Simulation summary

In4SbAs2P [P-42m] by PBE+D3 → incompressibility 50 GPa
CuAl3 [Pm-3m] by PBEsol → incompressibility 100 GPa